PET-OMat-S (machine-learned potential) predicts that ordered Sc0.25Ga0.25Al0.5N in Cm has a modulus of rigidity (Hill average) of 80.22 GPa, an E_VRH of 207.4 GPa, a Poisson's ratio (Voigt–Reuss–Hill average) of 0.293, a longitudinal sound speed in the polycrystalline material of 8.356 km/s, a polycrystalline transverse sound velocity of 4.524 km/s and a Debye temperature from elastic constants of 658.4 K.

GFN1-xTB (tight binding) gives Bi3Te2Se in P3m1 a modulus of rigidity (Hill average) of 18.98 GPa, an E_VRH of 51.74 GPa, an elastic constant C11 of 90.38 GPa, an elastic constant C12 of 44.23 GPa, an elastic constant C13 of 55.26 GPa and an elastic constant C33 of 77.30 GPa.